r2SCAN predicts that a Sn-on-Ge substitution in triclinic Sr2AlGeAs (P-1, No. 2) (1 in 6) has a substitution energy E_sub of -0.1 eV.

PET-MAD-S 1.6 (machine-learned potential) predicts that a Si-on-P substitution (site 1 of 8) in rhombohedral ordered In0.375Al0.625P (R3m, No. 160) (1 in 24) has a substitution energy E_sub of 2.1 eV.

r2SCAN predicts that Pb substituting for Ag in Y3Ag2Al (P4/mmm) (1 in 8) has a substitution energy E_sub of -0.6 eV.

mBEEF gives Bi substituting for Ag in Ag2HgSnSe4 (Pmn21) (1 in 8) (remark: doubtful: it includes the strain energy of another functional's geometry) a substitution energy E_sub of 1.1 eV.

LDA predicts that Ag substituting for Pd in BaPd2Al3 (P6/mmm) (1 in 12) (remark: doubtful: it includes the strain energy of another functional's geometry) has a substitution energy E_sub of 1.1 eV.

PBEsol gives As substituting for P in LaPt2SnP (Cmme) (1 in 6) a substitution energy E_sub of 0.4 eV.

PBEsol+D3(BJ) gives a K-on-Na substitution in triclinic NaBH3 (P-1, No. 2) (1 in 12) (remark: doubtful: it includes the strain energy of another functional's geometry) a substitution energy E_sub of -0.2 eV.

PBEsol gives a Sn-on-As substitution (site 1 of 5) in rhombohedral Ga3Al4P2As5 (R3m, No. 160) (1 in 15) a substitution energy E_sub of 1.6 eV.

HSE06 gives a Pt-on-Pd substitution in antiperovskite PdCu3N (1 in 8) a substitution energy E_sub of 0.6 eV.

PET-OMAD-S (machine-learned potential) gives a Zr-on-vanadium substitution in tetragonal V4Cr3Ir (P4/mmm, No. 123) (1 in 16) a substitution energy E_sub of 1.2 eV.

r2SCAN+D3(BJ) predicts that an As-on-Ga substitution in cubic spinel ZnGa2O4 (1 in 8) has a substitution energy E_sub of 4.2 eV.

PBEsol gives an Ir-on-Nb substitution (6-fold site) in Dion–Jacobson layered perovskite CsSr2Nb3O10 (1 in 6) a substitution energy E_sub of 7.4 eV.

PBEsol gives a Cu-on-Mn substitution in triclinic MnWO4 (P-1, No. 2) (1 in 6) a substitution energy E_sub of 1.6 eV.

HSE06 gives a Br-on-O substitution (next to 1 Mg and 3 Nb) in trigonal Mg3Nb6O11 (P-3m1, No. 164) (1 in 22) (remark: doubtful: it includes the strain energy of another functional's geometry) a substitution energy E_sub of 4.5 eV.

r2SCAN+SOC gives a Nb-on-Te substitution (site 2 of 2) in orthorhombic Ag2Te2O7 (Imma, No. 74) (1 in 8) (remark: doubtful: it includes the strain energy of another functional's geometry) a substitution energy E_sub of -6.9 eV.

MACE-MPA-0 (machine-learned potential) gives an O-on-N substitution (site 1 of 3) in orthorhombic Mg2TiSiN4 (Pmn21, No. 31) (1 in 16) a substitution energy E_sub of -2.8 eV.